1. Cu2ZnSn0.375Ge0.625S4 in Pmn21, random alloy: DFT-r2SCAN average Sn–S bond length 2.42 Å, average Ge–S bond length 2.26 Å
2. Sc3.875Al0.125C3 in I-43d, random alloy: DFT-r2SCAN average Sc–C bond length 2.25 Å, average Al–C bond length 2.02 Å